DFT results

bare anatase TiO2(101), C atom (bonded to H, N and C; one of 2 alike) of intact adsorbed pyrrole, coverage 0.86 per nm² by r²SCAN on r²SCAN+rVV10 geometries → Bader atomic charge q(C) in the electronic ground state 0.37 e, Bader charge on C in the core-hole state, including the charge of the hole -0.78 e, increase in the adsorbate's Bader electron population with the core hole (an overestimate of the charge transfer) 0.13, initial-state ΔBE(C 1s) range across like atoms (max − min) 0.08 eV
H-terminated Ge(111) (one H per surface Ge atom), etch step (*Ge)SiHCl2 + HF(g) → *GeH + SiHCl2F(g) (HF breaking the last Si-Ge back bond), 1.25 nm² supercell by r²SCAN+rVV10 (remark: its k-points omit Γ, so the gap may be too wide) → slab HOMO energy vs. vacuum before the reaction step -4.91 eV, lowest unoccupied level of the slab relative to the vacuum level before reaction -3.42 eV, top of the slab's occupied states relative to vacuum at the end of the step, with any evolved gas removed -4.69 eV
GaP (gallium phosphide), S_P-N_P, charge 0, spin 1/2, about Cs symmetry, nucleus: Ga with 1 N at 2.05 Å, 2 P at 2.43 to 2.44 Å and 1 S at 2.59 Å, with the most spin by DFT-HSE06 (remark: this charge is never the stable one) → spin density integrated over the atom's Voronoi cell 0.208 electrons, s contribution to the site's PAW-sphere spin magnetisation 0.133 electrons, site-projected net spin of p character (PAW sphere) 0.037 electrons, d-projected spin magnetization within the atom's PAW sphere 0.010 electrons
amorphous Ga-Zn oxide (Ga:Zn = 5:1), Ga atom (bonded to 5 O; to 4 O without the defect; 3.58 Å from the defect) at an O vacancy (charge +2; the missing O was bonded to 2 Ga and 1 Zn; nearest metals Ga at 2.0 Å, Ga at 2.1 Å, Zn at 2.5 Å, Ga at 3.6 Å and Zn at 3.7 Å) by HSE06 on r²SCAN geometries (remark: such values missed their lab check; a learned potential made the glass) → ⁷¹Ga quadrupolar coupling constant C_Q 9.0 MHz
amorphous ternary oxide containing indium and zinc in a mole ratio of 1 to 5, O atom (of a hydroxyl; neighbours Zn at 1.99 Å (which has 5 O), Zn at 2.03 Å (4 O), Zn at 2.15 Å (5 O); H at 0.967 Å; 0.97 Å from the defect) at interstitial H (charge +1; as a hydroxyl; nearest metals Zn at 2.2 Å, Zn at 2.3 Å, Zn at 2.5 Å, Zn at 2.8 Å and Zn at 2.9 Å), spectral broadening 1 eV, measured ZnO peak used as the energy calibration standard by r²SCAN with a full core hole (remark: such values missed their lab check; a learned potential made the glass) → O K-edge NEXAFS peak position (5th of 5) 546.0 eV
single P-for-N substitution in a free-standing monolayer of beta-ZrNCl by dielectric-dependent range-separated hybrid r²SCAN (remark: a further charge may be stable) → q_max (stable charge states) 2 e, most negative stable charge state 0.00 e
orthorhombic (Pca2_1) ZrO2(001) ferroelectric capacitor with Ti-terminated TiN(111) electrodes at zero bias, 8 cation planes thick, rock-salt TiN strained to fit the film, abrupt single-domain model, polarization counted from cubic fluorite, with 1/2 O added and 1/2 H added for each outermost cation at its top interface, at the bottom electrode by r²SCAN+rVV10 (remark: this method missed its lab check; a band edge is near the Fermi level in r2SCAN+rVV10, so carriers may spill into the film; electrons in the film probably pin an interface's barrier; includes any change in the interface's bonding) → n-type Schottky barrier for P away from the electrode relative to P toward it 0.65 eV
clean (111) surface of copper, C atom (in CH3Al; bonded to 3 H and Al) of the adsorbed product of the step AlMe2* → AlMe* + Me* (earlier: AlMe3 monomer dissociates at its bond to Me), 1.14 nm⁻² coverage by r²SCAN+rVV10 (remark: the product may have lower forms) → C–H bond length 1.09 angstrom, C–Al bond length 1.95 angstrom, Δz above the uppermost heavy atom of the adsorbate-free surface 3.8 angstrom
the gas-phase dissociation SeMe(OtBu)⁻ → Se(OtBu) + CH3⁻ by ωB97M-V//ωB97X-D3(BJ) (remark: not checked against measurements) → fragmentation energy at 0 K 2.80 eV
polar orthorhombic (Pca21) HfO2 with Ti on 12.5% of the cation sites, biaxially strained (-2%) (001) film, single Hf28Ti4O64 SQS, coherent polarization reversal, O-crossing path through Pbcm (cation planes traversed) by r²SCAN+rVV10 → mean anion displacement relative to the cations 0.662 angstrom, effective charge of an anion over its travel -1.97 e
gaseous W(OH)3Br2 by ωB97M-V//ωB97X-D3(BJ) → spin multiplicity of the ground state 2
bond-breaking step that turns adsorbed SiFI2 into adsorbed SiI2 plus fluorine adatom on Co/Si-terminated CoSi2(110) by optB88-vdW//rev-vdW-DF2 (remark: not checked against measurements; an adsorbate has partly split) → energy change of the surface reaction, each species adsorbed on its own 0.28 eV
gaseous Pt(N(CH3)2)F5 by ωB97M-V//ωB97X-D3(BJ) (remark: spin-contaminated; a species has a lower, rearranged form; strong spin-orbit coupling is left out) → singlet–triplet gap (ET − ES) 13.0 kJ mol⁻¹
bixbyite In2O3 (space group Ia-3), interstitial N, net spin 2 μB at charge +1 and 1 μB at charge 0 by DD-r²SCAN (remark: such values missed their lab check) → energy released on relaxing charge state +1 from the equilibrium geometry of charge state 0 to its own 1.22 eV, Huang–Rhys factor in charge state +1, starting from the geometry of charge state 0 32, effective phonon energy ħΩ in charge state +1, along the +1/0 configuration coordinate 34 meV, effective phonon energy ħΩ in charge state 0, along the +1/0 configuration coordinate 39 meV
interstitial hydrogen close to the interface of amorphous Al2O3 with the (001) face of In2O3 in the bixbyite structure, on the a-Al2O3 side, 0.6 Å from interface 2, bonds: 1 O at charge +1, 2 Al at charge -1 by HISS (remark: one site in one model; one charge is only metastable; its depth differs with its charge; the same calculation in HSE06 missed its lab check) → charge-transition level (+1/-1) above the valence band edge of bixbyite In2O3 4.66 eV
amorphous SiO2 with a surface OH density of 4.1 nm⁻², band of the twist of CH2 bonded to two C (mixed with the twist of CH2 bonded to C and Si; one mode per cell) at the reacting site before the step O-H* + O-Si(nPr)Cl2* → (O)2Si(nPr)Cl* + HCl (earlier: Si(nPr)Cl3 binds at O-H and loses Cl as HCl), 1.5 nm² supercell by DFT-PBEsol (remark: not checked against measurements; one small patch, and a learned potential made the glass) → IR intensity per cell with the field normal to the surface 0.3 km/mol
a free-standing (-111) film of 5 cation layers cut from monoclinic (P21/c) Hf0.5Zr0.5O2, Hf and Zr in alternate planes, with 4 × (O replaced by 2 F) on each face per 44 Å² cell by r²SCAN+rVV10 (remark: not checked against measurements) → bulk-referenced out-of-plane strain between cation planes 1 and 2 (labeled from the higher-vacuum-level side) 5.1 %, bulk-referenced out-of-plane strain between cation planes 2 and 3 (labeled from the higher-vacuum-level side) 0.3 %, bulk-referenced out-of-plane strain between cation planes 3 and 4 (labeled from the higher-vacuum-level side) 0.3 %
amorphous In-Ga oxide (In:Ga = 2:1), In atom (bonded to 4 O; 3.41 Å from the defect) at interstitial H (charge -1; as H on metal; nearest metals In at 1.7 Å, Ga at 2.6 Å, In at 2.8 Å, In at 3.0 Å and In at 3.4 Å) by DFT-r2SCAN (remark: not checked against measurements; a learned potential made the glass; usually not the lowest form at this charge; includes a lasting rearrangement of the glass; without the cell's charged background, about 0.2 eV higher per unit of positive charge; with the core hole its sign may differ) → initial-state indium 1s core-electron binding energy minus its mean value in the film without defects 0.32 eV, initial-state In 1s core-level binding energy shift relative to the same atom in the defect-free structure 0.15 eV
interstitial H in amorphous In-Hf oxide (In:Hf = 5:1), mean over samples, Fermi level at the conduction band minimum, against ½H2 by HISS (remark: a learned potential made the glass; not checked against measurements) → E_form (q = +1, most stable site) -0.84 eV, formation energy at the energetically preferred site for net charge -1, taking only the hydride form for the -1 state 0.39 eV
bare monoclinic HfO2(-111), C atom (bonded to N and 3 C; one of 2 alike) of intact adsorbed SiH2(NHtBu)2, coverage 0.76 per nm² by r²SCAN ΔSCF on r²SCAN+rVV10 geometries (remark: not checked against measurements; at best metastable, as a reacted form is lower) → core-level C 1s binding-energy shift (relative to C bonded to N and 3 C in gaseous SiH2(NHtBu)2) -0.21 eV, initial-state part of the C 1s shift (relative to C bonded to N and 3 C in gaseous SiH2(NHtBu)2) 0.84 eV, final-state (screening) part of the C 1s shift (relative to C bonded to N and 3 C in gaseous SiH2(NHtBu)2) -1.05 eV
ZrSSe (S-Zr-Se from the bottom) on ZrS2 bilayer midway between AbC AbC and AbC BcA stacking, bottom-up stacking notation, uppercase anions, strained into a commensurate 1×1 cell by rev-vdW-DF2 (remark: not checked against measurements; sensitive to the choice of valence shells) → stacking energy relative to AbC AbC 27.41 meV per unit cell, vertical distance between the nearest atomic planes of adjacent layers 3.069 angstrom
SiH3 adsorbed on Si-terminated TaSi2(10-12) precovered with 7.9 CH3 per nm², 1.53 nm² cell by r²SCAN+rVV10//rev-vdW-DF2 (remark: the same calculation in rev-vdW-DF2 missed its lab check on clean surfaces; the surface itself rearranges; the layer has a lower arrangement that the search missed) → E_f (vs. SiH4(g), H2(g)) -0.61 eV, E_ads − E_ads(clean surface), positive if weaker 0.37 eV
amorphous ternary oxide containing indium and zinc in a mole ratio of 5 to 1, In atom (bonded to 6 O; 2.62 Å from the defect) at interstitial H (charge +1; as a hydroxyl; nearest metals In at 2.6 Å, In at 2.6 Å, In at 2.6 Å, In at 2.8 Å and Zn at 2.8 Å) by LAK on r²SCAN geometries (remark: such values missed their lab check, which had only other elements; a learned potential made the glass; includes a lasting rearrangement of the glass) → nuclear quadrupole interaction constant C_Q(¹¹⁵In) -180 MHz
reaction 5 ZrSi2(s) + Zr(N(CH3)2)4(g) → 2 ZrSi(s) + 8 SiC(s) + 4 ZrN(s) + 12 H2(g) by RPBE//rev-vdW-DF2 (remark: this method missed its lab check, putting depositions too far uphill) → electronic reaction energy ΔEr -3.50 eV, ΔG_rxn (200 °C, each gas at 1 bar) -11.25 eV, ΔG_rxn (300 °C, each gas at 1 bar) -12.32 eV, ΔG_rxn (400 °C, each gas at 1 bar) -13.42 eV
clean TiN(100) surface, N atom (in C3H8N; bonded to 2 C, and to Ti of the surface) of the adsorbed product of the step Zr(NEtMe)4 → Zr(NEtMe)3* + NEtMe*, 0.86 nm⁻² coverage by r²SCAN ΔSCF on r²SCAN+rVV10 geometries (remark: its lab check passed, but had no case like this; the product may have lower forms) → initial-state contribution to the substrate-referenced nitrogen 1s binding-energy shift -0.27 eV
monoclinic zirconia (space group P21/c, #14), point defect Ag_Zr, total magnetization (μB): 0 for q = -1, 1 for q = -2 by DFT-r2SCAN (remark: the host also self-traps holes; such energies were too low in their lab check) → vertical PL energy, valence band hole captured by the defect at q = -2 0.59 eV, optical ionization energy (vertical) for hole detrapping from charge -1 2.61 eV
atomic O adsorbate on the Pd(111) slab, oxygen overlayer of 15.1 atoms/nm² (9 per cell), most loosely bound atom at its most stable binding site, others left adsorbed by rev-vdW-DF2 (remark: metastable, as a structure with a displaced host atom lies over 1 eV lower) → maximum host-atom displacement induced by all O atoms in the cell 0.04 angstrom, E_strain of the host lattice (whole cell, due to all O atoms) 0.06 eV
Si vacancy near the interface of nitrided SiO2 on the polar faces of 4H-SiC, 5.8 Å into the 4H-SiC from interface 1, the Si face, (0001), of 4H-SiC against nitrided SiO2, at a site bonded to 4 C by DFT-HSE06 (remark: one site in one model; the defect moves or rebonds away from this site) → total spin magnetic moment (q = +1) 1 μ_B, d(C–C), shortest across the vacancy in the +1 charge state 1.53 angstrom, largest local magnetic moment by Hirshfeld analysis, on C, charge state +1 0.46 μ_B
amorphous ternary oxide containing indium and zinc in a mole ratio of 1 to 1, O atom (neighbours Zn at 1.95 Å (which has 4 O), Zn at 1.97 Å (4 O), In at 2.09 Å (6 O), In at 2.47 Å (5 O); 2.95 Å from the defect) at an O vacancy holding one H (charge +1; as H on metal; the missing O was bonded to 1 In and 2 Zn; nearest metals Zn at 1.7 Å, Zn at 1.9 Å, In at 2.2 Å, Zn at 3.3 Å and Zn at 3.5 Å) by HSE06 ΔSCF on r²SCAN geometries (remark: not checked against measurements; a learned potential made the glass; without the cell's charged background, about 0.2 eV higher per unit of positive charge) → O 1s core-level shift (CLS) from the mean O binding energy in the pristine film 0.07 eV
gas-phase dissociative electron attachment e⁻ + GaCl2(hfac) → GaCl2⁻ + hfac, hfac: hexafluoroacetylacetonato by ωB97M-V//ωB97X-D3(BJ) (remark: not checked against measurements) → reaction threshold energy from thermochemistry at 0 K 1.25 eV
initially bare GaN(10-10), after replacing 2 N by 3 O at 3.0 places per nm², 0.99 nm² cell by r²SCAN+rVV10 (remark: from a provisional projection) → average ICOHP of the O-Ga bonds for added O coordinated to 3 Ga -5.47 eV, mean BO(O–Ga) by ICOBI, added O bonded to 3 Ga 0.58
a single Pb adatom on Si(111), with one H on each top Si atom by r²SCAN+rVV10 (remark: this method missed its lab check on metal adatoms; it has partly or wholly broken a bond of the surface) → E_ads (vs. isolated atom, negative = bound) -1.265 eV